{"formula": "AgCu₂SbTe₄", "sg": "I4̄2m", "case": "As incorporated on the Te sublattice, 1 in 20", "xc": "optB88-vdW", "density of electronic states g(E) within roughly 0.4 eV on either side of the Fermi level [states/eV per atom]": 0.385}
{"formula": "Mg₂Fe₃P", "sg": "R3̄m", "xc": "AM05", "remark": "not the ground state", "density of electronic states g(E) within roughly 0.4 eV on either side of the Fermi level [states/eV per atom]": 0.833, "spin polarization near the Fermi level [%]": -42.62, "largest on-site spin moment [μB]": 1.752}
{"formula": "Y₈ZnAl₂", "sg": "P1̄", "case": "La incorporated on the Y sublattice (next to 2 Al, 10 Y and 1 Zn), 1 in 24", "xc": "r2SCAN", "density of electronic states g(E) within roughly 0.4 eV on either side of the Fermi level [states/eV per atom]": 0.962}
{"formula": "Fe₃Co₃Ni₄", "sg": "P3m1", "xc": "HSE06", "density of electronic states g(E) within roughly 0.4 eV on either side of the Fermi level [states/eV per atom]": 0.416, "spin polarization near the Fermi level [%]": -48.93, "largest on-site spin moment [μB]": 3.148}
{"formula": "La₄RhO₇", "sg": "C2/m", "case": "neutral O-site vacancy (site 3 of 4), 36-atom cell", "xc": "r2SCAN", "density of electronic states g(E) within roughly 0.4 eV on either side of the Fermi level [states/eV per atom]": 0.158}
{"formula": "Pd₉CuSn₂", "sg": "P4/mmm", "case": "Ga incorporated on the Sn sublattice, 1 in 4", "xc": "PBEsol", "density of electronic states g(E) within roughly 0.4 eV on either side of the Fermi level [states/eV per atom]": 0.828}
{"formula": "L12 NbRu₃", "case": "Pt incorporated on the Ru sublattice, 1 in 24", "xc": "HSE06", "density of electronic states g(E) within roughly 0.4 eV on either side of the Fermi level [states/eV per atom]": 0.802}
{"formula": "Ti2SiN", "sg": "P63/mmc", "xc": "r²SCAN+SOC", "density of electronic states g(E) within roughly 0.4 eV on either side of the Fermi level [states/eV per atom]": 0.403}
{"formula": "Sr₂Pd₃AgBi₄", "sg": "P4̄m2", "xc": "HSEsol", "density of electronic states g(E) within roughly 0.4 eV on either side of the Fermi level [states/eV per atom]": 0.378}
{"formula": "MnP-type WP", "sg": "Pnma", "case": "Zr substituting for W, 1 in 16", "xc": "HSE06", "density of electronic states g(E) within roughly 0.4 eV on either side of the Fermi level [states/eV per atom]": 0.326}
{"formula": "Pd5CuAl6", "sg": "P2/m", "xc": "r2SCAN", "density of electronic states g(E) within roughly 0.4 eV on either side of the Fermi level [states/eV per atom]": 0.253}
{"formula": "SnSiGe₂", "sg": "P3m1", "xc": "PBEsol", "density of electronic states g(E) within roughly 0.4 eV on either side of the Fermi level [states/eV per atom]": 0.124}
{"formula": "Ta₅Al₃", "sg": "Fmmm", "case": "neutral Al-site vacancy (9-fold site), 32-atom cell", "xc": "HSE03+SOC", "density of electronic states g(E) within roughly 0.4 eV on either side of the Fermi level [states/eV per atom]": 0.455}
{"formula": "NaCl-type YbP", "case": "neutral P self-interstitial, 32-atom cell", "xc": "HSE06", "density of electronic states g(E) within roughly 0.4 eV on either side of the Fermi level [states/eV per atom]": 0.962}
{"formula": "HfZr2S3Te3", "sg": "P1", "case": "Se substituting for S (next to 2 Hf and 1 Zr), 1 in 12", "xc": "rVV10", "density of electronic states g(E) within roughly 0.4 eV on either side of the Fermi level [states/eV per atom]": 0.226}
{"formula": "Hf₂ZrTaS₈", "sg": "Cm", "case": "N incorporated on the S sublattice (site 6 of 8), 1 in 16", "xc": "optB88-vdW", "density of electronic states g(E) within roughly 0.4 eV on either side of the Fermi level [states/eV per atom]": 0.206}
{"formula": "NiTe", "sg": "R3m", "xc": "mBEEF", "density of electronic states g(E) within roughly 0.4 eV on either side of the Fermi level [states/eV per atom]": 0.521}
{"formula": "Cr5Te6Se2", "sg": "C2/m", "xc": "r2SCAN", "density of electronic states g(E) within roughly 0.4 eV on either side of the Fermi level [states/eV per atom]": 0.322, "spin polarization near the Fermi level [%]": 52.94, "largest on-site spin moment [μB]": 3.307}
{"formula": "Y₂Rh₅P₂", "sg": "P4/mmm", "xc": "mBEEF", "density of electronic states g(E) within roughly 0.4 eV on either side of the Fermi level [states/eV per atom]": 0.435}
{"formula": "PdPtSn", "sg": "P31m", "case": "neutral Sn-site vacancy (next to 3 Pd and 6 Pt), 27-atom cell", "xc": "HSE06", "density of electronic states g(E) within roughly 0.4 eV on either side of the Fermi level [states/eV per atom]": 0.307}
{"formula": "Ca₃Pd₂Ag", "sg": "P4/mmm", "xc": "HSE06", "density of electronic states g(E) within roughly 0.4 eV on either side of the Fermi level [states/eV per atom]": 0.327}
{"formula": "Mg₃Cu₂Zn₂P₄", "sg": "P3̄m1", "case": "Au incorporated on the Zn sublattice, 1 in 8", "xc": "r2SCAN", "density of electronic states g(E) within roughly 0.4 eV on either side of the Fermi level [states/eV per atom]": 0.081}
{"formula": "W₃Mo₂GeSi₉", "sg": "Fmm2", "case": "neutral Ge antisite on the W site (next to 3 Ge and 7 Si), 45-atom cell", "xc": "HSE06", "density of electronic states g(E) within roughly 0.4 eV on either side of the Fermi level [states/eV per atom]": 0.153}
{"formula": "Zr₃Fe₂Rh", "sg": "P4/mmm", "case": "neutral Rh-site vacancy, 24-atom cell", "xc": "HSE06", "density of electronic states g(E) within roughly 0.4 eV on either side of the Fermi level [states/eV per atom]": 0.554, "spin polarization near the Fermi level [%]": -1.85, "M_tot per cell [μB]": 9.742, "largest on-site spin moment [μB]": 2.639}
{"formula": "Sc4Ru2GaSn", "sg": "R-3m", "case": "As substituting for Sn, 1 in 4", "xc": "mBEEF", "density of electronic states g(E) within roughly 0.4 eV on either side of the Fermi level [states/eV per atom]": 0.494}
{"formula": "MoSi2-type Au₂Al", "sg": "I4/mmm", "case": "Sb incorporated on the Al sublattice, 1 in 9", "xc": "HSE06", "density of electronic states g(E) within roughly 0.4 eV on either side of the Fermi level [states/eV per atom]": 0.230}
{"formula": "Ba₆PdAg₅", "sg": "C2/m", "case": "neutral Pd self-interstitial, 36-atom cell", "xc": "r²SCAN+D3(BJ)-ATM", "density of electronic states g(E) within roughly 0.4 eV on either side of the Fermi level [states/eV per atom]": 0.690}
{"formula": "La2TiIr4P3", "sg": "P-4m2", "case": "neutral Ar interstitial, 30-atom cell", "xc": "GAM", "density of electronic states g(E) within roughly 0.4 eV on either side of the Fermi level [states/eV per atom]": 0.622}
{"formula": "MoIr₃O₈", "sg": "R3̄", "case": "F incorporated on the O sublattice (next to 3 Ir), 1 in 16", "xc": "r2SCAN", "density of electronic states g(E) within roughly 0.4 eV on either side of the Fermi level [states/eV per atom]": 0.369}
{"formula": "Ru2Ni3CuAl6", "sg": "P4mm", "case": "neutral Ru vacancy (site 1 of 2), 48-atom cell", "xc": "PBEsol", "density of electronic states g(E) within roughly 0.4 eV on either side of the Fermi level [states/eV per atom]": 0.401}
{"formula": "ZrTe₃", "sg": "P2₁/m", "xc": "rev-vdW-DF2", "density of electronic states g(E) within roughly 0.4 eV on either side of the Fermi level [states/eV per atom]": 0.311}
{"formula": "Ti₃IrCo₂", "sg": "P3̄m1", "case": "Rh incorporated on the Co sublattice (site 2 of 3), 1 in 12", "xc": "HSE06", "density of electronic states g(E) within roughly 0.4 eV on either side of the Fermi level [states/eV per atom]": 0.371, "spin polarization near the Fermi level [%]": 57.32, "M_tot per cell [μB]": 15.68, "largest on-site spin moment [μB]": 1.845}